## Ta(CH3)2Cl adsorbed on (10-11)-oriented ε-TaN terminated by nitrogen atoms
RPBE//rev-vdW-DF2 results
remark: the same calculation in rev-vdW-DF2 missed its lab check
formation energy (reference phases: Ta(s), CH4(g), HCl(g), H2(g)): -0.44 eV

## a-SiO2 (F coverage: 4.1 nm⁻²), inhibitor layer of aniline (bound by aniline + F* → C6H6N* + HF), 1.45 nm² cell
ωB97M-V//r²SCAN+rVV10 results
remark: r2SCAN+rVV10 missed its lab check on layers' densities and losses; one patch of a glass that a learned potential made; the full layer is unfavourable at 200 °C and 100 Pa; the slab has a lower form; this layer may not form
coverage at saturation, defined by site exhaustion or by further molecules gaining over 0.5 eV less than the first: 4.1 molecules per nm²